Computed values

Calculations on CsPbVO4 (space group P21/m) with hybrid DFT (HSE06) yield a theoretical minimum direct band gap of 5.00 eV, a theoretical energy gap including spin-orbit interaction of 4.64 eV and a theoretical smallest direct gap including spin–orbit coupling (SOC) of 4.75 eV.

With DFT (r2SCAN), we obtain for Zr3O (space group R-3c) an elastic constant C11 of 216 GPa, an elastic constant C12 of 113 GPa, an elastic constant C13 of 91.5 GPa, an elastic constant C33 of 232 GPa, an elastic constant C44 of 79.8 GPa and an elastic constant C14 of -16.2 GPa.

Calculations on FrTl3Cl4 (space group Cmmm) with r2SCAN + SOC yield a magnitude of the valence-band spin splitting of 0.00 meV, a spin-splitting parameter α of the valence band of 0.00 eV Å, a spin-orbit-induced spin splitting in the conduction band of 0.00 meV and a spin-splitting strength α in the conduction band of 0.00 eV Å.

Calculations on Li2Ni2PdO6 (space group C2/m) with r2SCAN+U yield a mean net atomic charge of Li from Bader analysis of 0.91 e, a mean net atomic charge of Ni from Bader analysis of 1.44 e, a mean net atomic charge of Pd from Bader analysis of 1.48 e and a mean net atomic charge of O from Bader analysis of -1.03 e.

With r2SCAN+rVV10, we obtain for Rb2UGeTe4 (space group P2/m) a zz component of the Ge electric-field-gradient tensor in its principal axis system of 2.29 ×10²¹ V/m², a germanium electric field gradient (EFG) asymmetry parameter of 0.58, a modulus of the germanium nuclear quadrupole coupling e²Qq/h of 10.9 MHz and a frequency of the uppermost Ge NQR line of 1.76 MHz.

With DFT (r2SCAN), we obtain for Y2PoO2 (space group I4/mmm) a heat of formation of -3.15 eV atom⁻¹.

With DFT (r2SCAN), we obtain for BaMgAu2Al2 (space group P-3m1) a modulus of the magnesium nuclear quadrupole coupling e²Qq/h of 3.79 MHz, a frequency of the uppermost Mg NQR line of 1.14 MHz, a zz component of the Al electric-field-gradient tensor in its principal axis system of 1.77 ×10²¹ V/m², an aluminum electric field gradient (EFG) asymmetry parameter of 0.00, a modulus of the aluminum nuclear quadrupole coupling e²Qq/h of 6.27 MHz and a frequency of the uppermost Al NQR line of 1.88 MHz.

With DFT (r2SCAN), we obtain for Hf3Sn (space group Pm-3m) a mean atomic volume of 21.5 Å³ per atom.

Calculations on BiAlSCl4 (space group I-4) with r2SCAN+rVV10 yield a valence-band hole effective mass within the ab plane of 43 m_0 and a hole effective mass along c of 17 m_0.

Calculations on C2H8N2 (space group P21/c) with r2SCAN+rVV10 yield an electron effective mass of 0.71 m_0.

With DFT (r2SCAN), we obtain for BaCuIn3 (space group I4mm) a reflectance at 450 nm of 55 %, a reflectance at 550 nm of 52 %, a reflectance at 633 nm of 58 % and a reflectance at 650 nm of 59 %.

With r2SCAN+rVV10, we obtain for ordered RbI0.75Br0.25 (space group Cmmm) an energy above hull (E_hull) of 7 meV atom⁻¹, a cohesion energy of 2.92 eV atom⁻¹, a calculated density of 3.58 g cm⁻³ and a DFT+SOC formation energy of -1.761 eV atom⁻¹.

Calculations on CsRbMnCl4 (space group P21/m) with hybrid DFT (HSE06) yield a theoretical minimum direct band gap of 5.29 eV.

Calculations on Mn3Au4 (space group I4/mmm) with DFT (r2SCAN) yield an elastic constant C11 of 126 GPa, an elastic constant C12 of 114 GPa, an elastic constant C13 of 106 GPa, an elastic constant C33 of 187 GPa, an elastic constant C44 of 59.7 GPa and an elastic constant C66 of 88.0 GPa.

With DFT (r2SCAN), we obtain for Pt3ZnB (space group R-3m) a heat of formation of -0.43 eV atom⁻¹.

Calculations on NaOH (space group P21/m) with r2SCAN+rVV10 yield a hole effective mass along b of 0.88 m_0, a hole effective mass at 12° from the normal to the ab plane of 4.9 m_0 and a hole effective mass mh* at 12° from [100] of 24 m_0.